formula, system, functional, remark, ionization potential (IP) [eV]
Mg2SnSe6S, sheet, PBE, doubtful, 6.2
SnSSe, sheet, HSEsol, doubtful, 6.5
GaSe, sheet, PBEsol, -, 5.9
TiS2, sheet, r2SCAN+SOC, -, 6.1
In6Se5S, sheet, r2SCAN+D3(BJ), -, 6.3
GeBi2Te4, "sheet, biaxial strain ε_∥ = +1%", HSEsol, doubtful, 5.7
GaTe, sheet, PBEsol+D3, -, 5.0
Sr3SnO4, sheet, PBE+rVV10L, doubtful, 3.1
BiSbSe3, sheet, r2SCAN, doubtful, 5.8
InTe, sheet, HSE06@PBE, -, 5.7
PtSSe, "sheet, biaxial strain ε_∥ = +0.8%", MS2, doubtful, 5.8
GePH6F, sheet, PBEsol, doubtful, 7.2
Bi2Sb2Te3Se3, "sheet, biaxial strain ε_∥ = -1.6%", LDA, -, 5.2
BePTe3, sheet, r2SCAN+D4, -, 5.0
ordered MoTe1.5S0.5, sheet, rSCAN, doubtful, 5.4
SnPtTe4, sheet, r2SCAN, -, 5.0
ordered W0.5Mo0.5Se2, sheet, HSE03, -, 5.5
InSb3Te6, sheet, PBEsol+D3, doubtful, 4.9
GeSSe, "sheet, biaxial strain ε_∥ = +1.5%", HSE06, doubtful, 6.6
Bi2Te3, "sheet, -1% biaxial strain in its plane", PBE, -, 5.4
MoSSe, sheet, HSE06@PBE, doubtful, 5.5
WTe2, sheet, optB86b-vdW, -, 4.9
WSSe, "sheet, biaxial strain ε_∥ = -0.8%", PBEsol, doubtful, 5.8
MoTe2, "sheet, biaxial strain ε_∥ = +2.4%", LDA, -, 5.3